At the r2SCAN level, MgAu4Zn2Al (R-3m, rhombohedral) shows a bare intraband plasma frequency ħω_p of 8.53 eV, a minimum unscreened ħω_p over polarizations of 8.17 eV, a lowest plasmon energy of 15.16 eV, a quasi-static Q_LSPR (−ε1/ε2) at 633 nm of 0.73, a solar absorptance of an opaque sample of 20 % and a luminous transmittance of a 10 nm thick film of 16 %.
According to r2SCAN, ZrAu2Zn (Fm-3m) has a bare intraband plasma frequency ħω_p of 5.53 eV, a lowest plasmon energy of 12.72 eV, a solar absorptance of an opaque sample of 43 %, a luminous transmittance of a 10 nm thick film of 29 % and an average interband contribution to Im(ε) in the 800–2500 nm range of 25.